First-principles data

HSE06 hybrid DFT gives AsB₃PSb (No. 156) (-1.5% biaxial strain in the (0001) plane) a volume of 14 Å3/atom.

PET-MAD-S 1.6+D3(BJ) (machine-learned potential) predicts that Ga₂GeN₄Zn (No. 121) (+1.5% biaxial strain in the (001) plane) has an average lattice thermal conductivity at 300 K of 82.78 W/m·K, a κL (⊥ c, 300 K) of 83.23 W/m·K, a lattice thermal conductivity in the c direction at 300 K of 81.88 W/m·K and an average lattice thermal conductivity of the isotopically pure crystal at 300 K of 92.03 W/m·K.

HSE06 hybrid DFT gives AgGaMg₂O₄ (No. 121) (+3.38% shear strain between [001] and [100]) a lowest optical phonon frequency at Γ (imaginary shown as negative) of 90.86 cm-1.

r2SCAN meta-GGA gives Cu₃La₂Si (No. 25) a B0 of 77 GPa.

r2SCAN meta-GGA gives ordered Mg₀.₄Cd₀.₆S₀.₂Se₀.₈ (No. 160) (-0.75% biaxial strain in the (0001) plane) a lattice strain Δd/d0 of the (0001) planes of 0.629 %.

OFR2 gives CuNi (No. 221) a mean density of states in a window of roughly ±0.2 eV centred on EF of 1.635 states/eV per atom, a mean Fermi speed of 1.855 10⁵ m/s, a spin polarisation near the Fermi level of -40.85 % and a highest spin moment of any atom of 0.159 Bohr magnetons.

DFT (PBEsol) predicts that cadmium silicon diphosphide chalcopyrite (+1% uniaxial strain along [100]) (remark: without LO-TO splitting) has a top zone-centre optical mode of 474 cm-1.

DFT (PBEsol) gives ordered Cd₀.₃₇₅Mg₀.₆₂₅S₀.₇₅Se₀.₂₅ (No. 156) (remark: without LO-TO splitting) a top zone-centre optical mode of 397 cm-1.

r2SCAN meta-GGA gives LaMnSi₃ (No. 107) a crystal density of 5.277 g/cm3, a mean distance to the closest neighbouring atom of 2.435 Å, a unit-cell parameter a of 4.214 Å, a unit cell dimension c of 9.858 Å and a Mn-site bond length averaged over the 5 nearest neighbours of 2.298 Å.

DFT (PBEsol) predicts that AgCd2GaS4 (Pmn21) has a lowest optical phonon frequency at Γ (imaginary shown as negative) of 37.86 cm-1.

HSE06 hybrid DFT predicts that Mg₄NiRh (No. 65) (-2% biaxial strain in the (010) plane) has a lowest optical phonon frequency at Γ (imaginary shown as negative) of 144.5 cm-1.

DFT (PBEsol) gives AgCu₂Sn₂ (No. 187) (remark: without LO-TO splitting) a top zone-centre optical mode of 208 cm-1.